First-principles data

Task: estimate the r2SCAN+rVV10 result for a freestanding HfO₂ membrane with (110) faces and 2 cation layers, derived from the tetragonal P42/nmc polymorph (bare slab constrained to its own symmetry, lateral cell dimensions optimized, areas based on the original cut, indices in the 3.6 × 3.6 × 5.2 Å basis) (remark: not checked against measurements; the film left that phase as it relaxed, and what it became depends on the search).
Answer: mean cation Bader charge in cation layer 1 (counted from the surface, mean of both faces) 2.59 e

Q: What does LAK give for N substituting for O in a stack of amorphous HfO₂ sandwiched between W(110) electrodes, with 6.2 nm⁻² of excess O (N = 8.8×10¹³ cm⁻², 1.3 Å from the electrode's outermost plane at interface 1, site with 1 Hf and 2 W bonds) (remark: one site in one model)?
A: The number of Bader electrons that the electrode gains from the defect is -0.38 and the Bader charge of the N atom is -1.62 e.

Q: What does HSE06 on r2SCAN geometries give for an H atom (of a hydroxyl; nearest O at 0.991 and 1.85 Å; its O has Ga at 1.88 Å (which has 4 O), Ga at 1.96 Å (4 O)) at interstitial H (charge +1; as a hydroxyl; nearest metals Ga at 2.4 Å, Ga at 2.4 Å, In at 2.9 Å, In at 3.1 Å and Ga at 3.1 Å) in amorphous indium gallium zinc oxide with an atomic ratio of In:Ga:Zn = 2:2:1 (remark: such values missed their lab check, which had only other elements; a learned potential made the glass)?
A: The quadrupole coupling C_Q of ²H is 0.218 MHz and the field-gradient asymmetry η is 0.10.

Q: What does LAK on r2SCAN geometries give for a Zn atom (bonded to 5 O; 3.33 Å from the defect) at an O vacancy holding one H (charge -1; as H on metal; the missing O was bonded to 2 In and 1 Zn; nearest metals In at 1.7 Å, In at 2.1 Å, Zn at 2.1 Å, In at 3.4 Å and In at 3.5 Å) in amorphous indium gallium zinc oxide with an atomic ratio of In:Ga:Zn = 4:2:3 (remark: such values missed their lab check; a learned potential made the glass; metals trap two of the electrons, and in HSE06 such forms are almost never as stable as charge +1)?
A: The quadrupole coupling C_Q of ⁶⁷Zn is 20.6 MHz.

Q: What does optB88-vdW//rev-vdW-DF2 give for the reaction Rh(CH2CHCHCH2)Cp(g) + 47/4 O2(g) → Rh(s) + 9 CO2(g) + 11/2 H2O(g) (remark: this method missed its lab check, putting depositions too far uphill)?
A: The electronic reaction energy is -50.10 eV, the reaction free energy with each gas at 1 bar (200 °C) is -50.65 eV, the reaction free energy with each gas at 1 bar (300 °C) is -50.85 eV and the reaction free energy with each gas at 1 bar (400 °C) is -51.04 eV.

Task: estimate the HSE06 result for an In vacancy with added 2 H near the interface of amorphous Al2O3 on amorphous In3GaZn2O8 (2.3 Å into the amorphous In3GaZn2O8 from interface 1) (remark: one site in one model; shallow levels aren't counted).
Answer: stable charge with the Fermi level at the VBM of amorphous In3GaZn2O8 2 e and stable charge with the Fermi level at the CBM of amorphous In3GaZn2O8 -1 e

Q: What does HSE06 give for a vanadium dopant on a Ga site in IGZO (InGaZnO₄) in P2/m (ordered-cation model, ground-state structure for each q) (remark: the supercell may bias an open shell's anisotropy; not checked against measurements)?
A: The lowest principal value of the elastic dipole (positive if it expands the crystal) (charge 0) is 1.3 eV, the middle principal value of the elastic dipole (positive if it expands the crystal) (charge 0) is 1.8 eV and the highest principal value of the elastic dipole (positive if it expands the crystal) (charge 0) is 2.4 eV.

Task: estimate the detailed balance with unit sticking on rev-vdW-DF2 result for CH2CNH adsorbed on Hf/N-terminated HfN(100) (remark: this method missed its lab check on binding energies).
Answer: log10 of the desorption rate constant in s⁻¹ (200 °C) -8.1, log10 of the desorption rate constant in s⁻¹ (300 °C) -3.6 and log10 of the desorption rate constant in s⁻¹ (400 °C) -0.4